compound, symmetry, case, method, result
Ba3Sn2O7, I4/mmm, holes, HSE06 + spin-orbit coupling, highest power factor over relaxation time (300 K) 21 ×10¹⁰ W/(m K² s); highest power factor over relaxation time (600 K) 29 ×10¹⁰ W/(m K² s); highest power factor over relaxation time (900 K) 37 ×10¹⁰ W/(m K² s)
Fe₂IrB, #63, -, r2SCAN + spin-orbit coupling, "orbital moments (spins along c, Fe) 0.070 μB; orbital moments (spins along c, Ir) 0.064 μB; orbital moments (spins along b, Fe) 0.066 μB; orbital moments (spins along b, Ir) 0.062 μB"
Pd9AuZn2, P4/mmm, -, r²SCAN, field gradient Vzz (Au) 1.30 ×10²¹ V/m²; field gradient's asymmetry (Au) 0.00; quadrupole coupling size (Au) 17.2 MHz; highest NQR line (Au) 8.59 MHz
MoFeB, #62, -, r2SCAN + spin-orbit coupling, "orbital moments (spins along [0.80 0 1], Fe) 0.050 μB"
LiHSeO3, P212121, at 300 K, r²SCAN, lattice thermal conductivity 1.8 W/(m K); isotopically pure lattice thermal conductivity 1.8 W/(m K); lattice thermal conductivity in 100 nm grains 1.5 W/(m K); lattice thermal diffusivity 0.81 mm²/s; heat capacity weighted anharmonic linewidth percent of frequency 2.9
TiRuGa, #107, -, r2SCAN + spin-orbit coupling, "orbital moments (spins along c, Ti) -0.018 μB; orbital moments (spins along c, Ru) 0.017 μB; orbital moments (spins along a, Ru) 0.012 μB"
TaVRhIr, #119, 193Ir Mössbauer effect, r²SCAN, quadrupole splitting (Ir) 0.19 mm/s; field gradient Vzz (Ir) 1.15 ×10²¹ V/m²; field gradient's asymmetry (Ir) 0.62
Fe₃IrPt₆, #11, 193Ir Mössbauer effect, r²SCAN, quadrupole splitting (Ir) 0.43 mm/s; field gradient Vzz (Ir) 2.59 ×10²¹ V/m²; field gradient's asymmetry (Ir) 0.73